{"formula": "Mo2Ta5", "sg": "C2/m", "xc": "MACE-MPA-0 (machine-learned potential)", "remark": "without LO-TO splitting", "highest zone-center phonon frequency [cm-1]": 205}
{"formula": "Mn3CrV4", "sg": "P4/mmm", "xc": "PET-OMat-S (machine-learned potential)", "remark": "without LO-TO splitting", "highest zone-center phonon frequency [cm-1]": 363}
{"formula": "SbCl5", "sg": "P21/c", "case": "at 3 GPa", "xc": "r2SCAN+D3(BJ)", "remark": "without LO-TO splitting", "highest zone-center phonon frequency [cm-1]": 402}
{"formula": "ordered Zr0.75Ti0.25As", "sg": "P3m1", "xc": "PET-OMAD-S (machine-learned potential)", "remark": "without LO-TO splitting", "highest zone-center phonon frequency [cm-1]": 286}
{"formula": "NiCaSi2", "sg": "Cmcm", "xc": "HISS", "remark": "without LO-TO splitting", "highest zone-center phonon frequency [cm-1]": 438}
{"formula": "Ni7Co2Mn3", "sg": "Pmmm", "xc": "PET-OMat-S (machine-learned potential)", "remark": "without LO-TO splitting", "highest zone-center phonon frequency [cm-1]": 284}
{"formula": "RhV7", "sg": "Im-3m", "xc": "DFT (PBEsol)", "remark": "without LO-TO splitting", "highest zone-center phonon frequency [cm-1]": 300}
{"formula": "HfSn4S4Se6", "sg": "P3m1", "xc": "PET-OMat-S+D3(BJ) (machine-learned potential)", "remark": "without LO-TO splitting", "highest zone-center phonon frequency [cm-1]": 328}
{"formula": "CoBaO2", "sg": "P4/nmm", "xc": "PET-OMat-S (machine-learned potential)", "remark": "not the ground state; without LO-TO splitting", "highest zone-center phonon frequency [cm-1]": 436}
{"formula": "CdAuSc", "sg": "P4/mmm", "xc": "PET-OMAD-S (machine-learned potential)", "remark": "without LO-TO splitting", "highest zone-center phonon frequency [cm-1]": 237}
{"formula": "Al2NaKGe2", "sg": "P4mm", "case": "at 8 GPa", "xc": "PET-OMAD-S (machine-learned potential)", "remark": "without LO-TO splitting", "highest zone-center phonon frequency [cm-1]": 361}
{"formula": "Al2Cu3FeHf2", "sg": "P3m1", "xc": "PET-OMat-S (machine-learned potential)", "remark": "without LO-TO splitting", "highest zone-center phonon frequency [cm-1]": 336}
{"formula": "Y3Zn4Al2", "sg": "C2/m", "xc": "PET-OMat-S (machine-learned potential)", "remark": "without LO-TO splitting", "highest zone-center phonon frequency [cm-1]": 290}
{"formula": "ZnHgMgSe3", "sg": "Imm2", "xc": "SevenNet-l3i5+D3(BJ) (machine-learned potential)", "remark": "without LO-TO splitting", "highest zone-center phonon frequency [cm-1]": 289}
{"formula": "InAu2Sb", "sg": "P4/mmm", "xc": "DFT (PBEsol)", "remark": "without LO-TO splitting", "highest zone-center phonon frequency [cm-1]": 134}
{"formula": "TiNbCo4", "sg": "F-43m", "xc": "MACE-MPA-0 (machine-learned potential)", "remark": "without LO-TO splitting", "highest zone-center phonon frequency [cm-1]": 345}